Calculated properties

1. Hg<sub>3</sub>K<sub>2</sub>Ge<sub>2</sub>Se<sub>8</sub> in C2, no. 5, same cell size and shape as K<sub>2</sub>Hg<sub>3</sub>Ge<sub>2</sub>S<sub>8</sub>: r²SCAN+D3(BJ) theoretical bandgap 1.12 eV